First-principles data

Calculations on the gas-phase dissociative electron attachment e⁻ + WOCl4(OH2) → WCl4(OH2)⁻ + O with ωB97M-V//ωB97X-D3(BJ) (remark: not checked against measurements) yield a thermochemical threshold energy at 0 K of 3.43 eV.
Calculations on the gas-phase ion-pair formation e⁻ + AlCl2(NCO) → AlCl(NCO)⁺ + Cl⁻ + e⁻ with r2SCAN-D4//ωB97X-D3(BJ) (remark: not checked against measurements) yield a thermochemical threshold energy at 0 K of 9.20 eV.
Calculations on the gas-phase ion-pair formation e⁻ + AsH2Et → AsHEt⁺ + H⁻ + e⁻ with ωB97M-V//ωB97X-D3(BJ) (remark: not checked against measurements) yield a thermochemical threshold energy at 0 K of 10.19 eV.
Calculations on the gas-phase dissociative ionization e⁻ + Ta(NtBu)F3 → Ta(NtBu)F2⁺ + F + 2 e⁻ with ωB97M-V//ωB97X-D3(BJ) (remark: not checked against measurements) yield a thermochemical threshold energy at 0 K of 14.36 eV.